First-principles data

Ce2PH4 (R-3m)
functional: r2SCAN+D4
remark: the magnetic order is undecided
magnetic moment: 0.14 μB/atom

Ba2MgAg3Bi4 (P-4m2)
functional: r2SCAN+rVV10
B0: 49 GPa

SiNCl (Pca21)
functional: r2SCAN with spin-orbit coupling
spin splitting at the bottom of the conduction band with the r2SCAN meta-GGA: 0.000 meV
r2SCAN k-linear spin-splitting coefficient at the CBM: 0.00 eV Å
Rashba-like share of the spin pattern at the bottom of the conduction band (r2SCAN meta-GGA): 0.00 %
valley splitting at the valence band maximum (r2SCAN): 0.000 meV

AgCuCdGeSe4 (I-4)
functional: DFT-r2SCAN
magnetic moment: 0.00 μB/atom

Fe4GaAl3 (Pmmm), (112) surface
functional: DFT-r2SCAN
vacuum work function: 4.72 eV

YAgBi2 (P4/nmm)
functional: DFT-r2SCAN
volume per atom: 26.4 Å³/atom

Hg4Te3S (P-43m)
functional: DFT-HSE06
computed band-gap energy: 0.00 eV

Ga2SiO5 (P-1), temperature: 300, grain: 20, mass of: Si, mass: 72.6
functional: Boltzmann equation in r2SCAN, with Si's mass set to 72.6
orientationally averaged lattice thermal conductivity κ_lat with boundary scattering in 20 nm grains and the mass of one element changed (r²SCAN-BTE, T = 300 K): 2.88 W/(m K)

TlLaTe4 (P4/nbm), (001) surface
functional: r2SCAN+rVV10
specific surface energy: 0.27 J/m^2

Y3Cu5 (Cmcm)
functional: DFT-r2SCAN
mass per unit volume: 6.47 g/cc
ΔE vs. competing phases: 6 meV per atom
cohesion energy: 4.22 eV atom⁻¹
total DOS at the Fermi energy: 0.62 per eV per atom

Ti2NbO6 (P-31m), (21-31) surface
functional: DFT-r2SCAN
specific surface energy: 1.00 J/m^2

GdIrSi3 (I4mm)
functional: DFT-r2SCAN
largest atomic magnetic moment: 7.04 μB
spontaneous magnetization: 0.00 T
abs((N_↑ − N_↓)/(N_↑ + N_↓)) at EF: 0.00 %
energy change from FM to the most stable non-FM ordering: -7 meV per magnetic atom